First-principles data

Sr2Si3 (#63), (001) plane strained biaxially by +1.2% | r2SCAN meta-GGA | volume: 25 Å3/atom
IrCu2Al4 (#65), pressurized to 4.5 GPa | HSE06 hybrid DFT | volume: 14 Å3/atom
ordered GaAs0.5P0.5 (#26) | HSE06 hybrid DFT | volume: 22 Å3/atom
chalcopyrite ZnSnP2 (#122), (001) plane strained biaxially by -1% | HSE06 hybrid DFT | volume: 23 Å3/atom